## Ta5MoSi8 (Amm2)
LDA results
remark: doubtful: it includes the strain energy of another functional's geometry
mixing energy relative to Mo3Si4 and Ta3Si4 in the I4/mmm structure: -0.271 meV/atom

## vanadium monosulfide (P-6m2, No. 187), Ti_V, 1/18 substitution
r2SCAN results
unit-cell parameter a: 3.151 Å
c: 3.077 Å
average of the 6 shortest interatomic distances from the doping site: 2.407 Å
lattice volume change on a per-atom basis: 0.754 %

## Br1 Cd1 Sb1 Sr1 (R-3m, No. 166), Se_Sb, 1/8 substitution
HSE06+D3(BJ) results
remark: doubtful: it includes the strain energy of another functional's geometry
substitution energy E_sub: -0.31 eV

## ordered Sn0.5Ge0.25Si0.25 (I-42d, No. 122), (110)-oriented surface, film thickness: 6.4 Å, termination: H
HSE06 results
slab thickness between the outermost non-H nuclei: 4.274 Å
smallest separation between two non-hydrogen atoms: 2.584 Å

## Ta2Co (I4/mcm), Cr substituting for Co, 1 in 8
HSE06 results
N(E) within ~0.4 eV of EF: 0.654 states/eV per atom

## Ca1 Ge1 Sr1 (P4/nmm, No. 129), (100)-oriented surface, 22.0 Å slab
r2SCAN results
VBM depth below vacuum: 2.88 eV

## ScZr3Sn2 (P-4m2)
r2SCAN results
unit-cell parameter a: 4.183 Å
c: 7.911 Å

## Al4 Fe5 Si1 (P4/mmm, No. 123), (110)-oriented surface, 8.0 Å slab
r2SCAN results
N(E) within ~0.2 eV of EF: 0.516 states/eV per atom
spin polarization near the Fermi level: -27.53 %
largest local spin magnetic moment μ_spin: 2.701 Bohr magnetons